Calculated properties

compound, symmetry, theory, remark, magnetic moment [μB per atom]
Mg1 Mn2 Mo3 O12, P2/c, r2SCAN+U, -, 0.00
Nb8 Ni2 Pd1 Sb4, I-42m, GGA-PBEsol, -, 0.00
Hf1 N3 Zr2, P-3m1, r²SCAN, -, 0.00
K4GeSe4, P-43n, r2SCAN+rVV10, -, 0.00
Li2Mg2Ag5, P-1, r²SCAN, -, 0.00
CuAu-type CuInSe2, -, r2SCAN+rVV10, -, 0.00
O3 Sn1 Zr1, R-3, r2SCAN+rVV10, -, 0.00
As7 In32 P24 Ru1, P1, HSEsol, the magnetic order is undecided, 0.02
Sc4 Te3, Cmmm, r²SCAN, -, 0.00
FeB12S11O54, P1, r2SCAN+rVV10, the magnetic order is undecided, 0.03
Ba1 Bi1 Ca1 O6 Pr1, P-1, r2SCAN+rVV10, 4f moments left out, 0.00
Ag16 Be7 Ge8 S32 V1, C2, r2SCANh, -, 0.05
hexagonal close-packed Zn, -, r2SCAN+rVV10, -, 0.00
Al1 N1 O1 Zn1, Pca21, HSE, -, 0.00
ordered Sn0.5Ge0.5S2, I-4, r2SCAN+rVV10, -, 0.00
N6 Tb1 Ti4, Cmcm, GGA-PBEsol, 4f moments left out, 0.00
Bi1 N1 Zr3, Cmcm, r²SCAN, -, 0.00
Ga2 O8 V3, P63mc, r²SCAN, -, 0.00
Co5 Nb1, F-43m, r²SCAN, -, 1.27
Fe3Rh2Ga3, R3m, r²SCAN, the magnetic order is undecided, 0.00
Au1 C1 N1 S1, R3m, r²SCAN, -, 0.00
Ir1 U2, C2/m, r²SCAN, -, 0.00
Ca5 O6 Sr1, C2/m, HSE, -, 0.00
As4 Ga1 Ge1 Rb1, Pnma, r2SCAN+rVV10, -, 0.00
Ca8Ta11AsO38, P2, r2SCANh, -, 0.00
Ag1 Cd8 Sb15, C2, r2SCAN+rVV10, -, 0.00
ordered CuBSe0.5S1.5, C2, r2SCAN+rVV10, -, 0.00
SrBi3, Pm-3m, r²SCAN, -, 0.00
Ga1 Hf2 In4, P4/mbm, r²SCAN, -, 0.00
Pr1 Te6 U1, Amm2, r2SCAN+D4, 4f moments left out; the magnetic order is undecided, 0.34
B2 Ce1 Ru2, Fddd, r²SCAN, -, 0.00
Ag8 Ca3, Im-3m, r²SCAN, -, 0.00